DFT results

SevenNet-0 (machine-learned potential) run on Ca2AlTaO6 in No. 148 (remark: without LO-TO splitting) finished: highest optical phonon frequency at Γ = 840 cm^-1
PET-OMat-S (machine-learned potential) run on ZrTi2VGe2 in P4mm finished: minimum optical phonon frequency ω_min at the Γ point (imaginary modes negative) = 106.9 cm^-1
LDA run on CsCuC2 in No. 123 finished: volume = 25.7 Å³ per atom
PBEsol run on HgGa4Bi4Se in No. 160 (remark: doubtful) finished: average lattice thermal conductivity at 300 K = 2.538 W/mK, average lattice thermal conductivity of the isotopically pure crystal at 300 K = 2.550 W/mK